Computed values

Within r2SCAN, the (010) face of ordered Hf0.5Zr0.5O2 (No. 59) (7.1 Å thick) is found to have a surface formation energy of 1.23 J/m2.

The (010) face of CrTiO4 (No. 65) (13.0 Å thick) was studied in SevenNet-0 (machine-learned potential), where its surface formation energy equals 0.31 J/m2.

Within PBEsol, the (010) face of NiPdGe2 (No. 26) (12.0 Å thick) is found to have a surface formation energy of 1.69 J/m2.

Experimentally, Bi (phase not stated) has a mean surface energy of 0.55 J/m² (523 K). Within PBE, the (11-20) face of rhombohedral elemental bismuth (9.2 Å thick) is found to have a surface formation energy of 0.32 J/m2.

In the lab, Ta (Im-3m) shows a mean surface energy of 2.5 J/m² (solid-vapor, at the melting point). Within PBEsol, the (110) face of elemental tantalum (Ta) (No. 229) (7.0 Å thick) is found to have a surface formation energy of 2.63 J/m2.

Within PBE, the (110) face of RhIr (No. 47) (8.9 Å thick) is found to have a surface formation energy of 2.18 J/m2.

Within PBE, the (001) face of trititanium pentaoxide (Ti3O5) (No. 63) (14.6 Å thick) (remark: doubtful: it includes the strain energy of another functional's geometry) is found to have a surface formation energy of 0.95 J/m2.

Within PBE, the (010) face of Al2GaP2As (No. 44) (5.9 Å thick) is found to have a surface formation energy of 0.95 J/m2.

The (0001) face of hcp scandium (No. 194) (20.6 Å thick) was studied in PET-OMAD-S (machine-learned potential), where its surface formation energy equals 1.16 J/m2.

The (100) face of zinc metasilicate (ZnSiO3) (No. 12) (10.0 Å thick) was studied in PBE, where its surface formation energy equals 1.38 J/m2.

Within PBEsol, the (010) surface of Ag2O3 (Fdd2) (9.6 Å film) is found to have a surface formation energy of 1.16 J/m2.

The (11-20) face of theta-tantalum(III) nitride (No. 187) (10.3 Å thick) was studied in PBE, where its surface formation energy equals 3.09 J/m2.

The (11-20) surface of In2PAs (R-3m) (7.8 Å film) was studied in PBE (remark: doubtful: it includes the strain energy of another functional's geometry), where its surface formation energy equals 0.47 J/m2.

Within PBE+D4, the (11-20) face of ordered Ga0.5Al0.5As (No. 156) (10.0 Å thick) (remark: doubtful: it includes the strain energy of another functional's geometry) is found to have a surface formation energy of 0.82 J/m2.

Within PW91, the (11-20) surface of Zn2SeTe (P3m1) (6.1 Å film) is found to have a surface formation energy of 0.29 J/m2.

Within PBE, the (11-20) face of In3PAsSb (No. 156) (4.4 Å thick) is found to have a surface formation energy of 0.32 J/m2.